Computed values

tetragonal LaYCr2O8 (I-4m2) / r²SCAN+U shifted to the HSE06 gap / calculated energy difference ΔE (absorption onset minus band gap) 0.21 eV / direct absorption edge (α = 10 μm⁻¹) 2.45 eV / direct absorption coefficient at 589 nm 0.00 per μm / photovoltaic efficiency limit of a 0.5 μm film from direct optical transitions 12.3 %